Within r²SCAN, the (001) face of AuBiAs (P2<sub>1</sub>3, #198) (9.8 Å thick) is found to have a work function of 4.30 eV.

Within HSE, Cd4Hg3Te7 (C2) is found to have a theoretical widest gap near the Fermi level of 0.735 eV and a theoretical gap between filled and empty levels of 0.735 eV.

The (010) face of Pt<sub>5</sub>Pd<sub>4</sub> (Immm, #71) (8.3 Å thick) was studied in r²SCAN, where its mean distance to the nearest neighbour equals 2.692 Å, its distance between the film's outermost nuclei equals 6.986 Å and its shortest distance between two atoms equals 2.685 Å.

Within r²SCAN, TiPdAu<sub>2</sub> (Pmmn, #59) is found to have a density of states within about 0.2 eV of the Fermi level of 0.601 states/eV per atom.

BaAg<sub>2</sub>Al (P6<sub>3</sub>/mmc, #194) was studied in MACE-MPA-0 (machine-learned potential), where its shear modulus (Hill average) equals 21.35 GPa, its Young's modulus (Hill average) equals 53.89 GPa, its elastic constant C11 equals 85.50 GPa, its elastic constant C12 equals 32.16 GPa, its elastic constant C13 equals 14.71 GPa and its elastic constant C33 equals 57.28 GPa.

A neutral F self-interstitial in AgTeF<sub>6</sub> (Fm-3m, #225) (32-atom host supercell, chemical potentials taken from the elemental phases) was studied in r2SCAN-L (remark: doubtful: it includes the strain energy of another functional's geometry), where its defect formation energy equals 0.29 eV.

Within rMS-RPBEl, CuAg2AsS4 (C2) (remark: doubtful: it includes the strain energy of another functional's geometry) is found to have an energy of mixing from Cu3AsS4 and Ag3AsS4 in the I-42m structure of -0.440 meV/atom.

Within MEAM (force field), Fe2Al (I41/amd) (remark: doubtful: the cell is unstable against strain in DFT) is found to have an elastic constant C44 of 56.99 GPa and a Poisson's ratio (Hill average) of 0.381.

The (001) face of LaZn<sub>2</sub>In (Pmma, #51) (7.7 Å thick) was studied in GAM (remark: doubtful), where its density of states within about 0.2 eV of the Fermi level equals 0.752 states/eV per atom.

Within HSE, SrCd2Ge2 (I4/mmm) is found to have a density of states within about 0.4 eV of the Fermi level of 0.294 states/eV per atom.

Within HSE, the (10-11) face of NiCu (R-3m, #166) (8.5 Å thick) (remark: doubtful) is found to have a work function of 4.25 eV.

The (100) face of PbTi<sub>2</sub>O<sub>5</sub> (Pmmn, #59) (3.7 Å thick) was studied in r²SCAN, where its ionization potential equals 6.43 eV.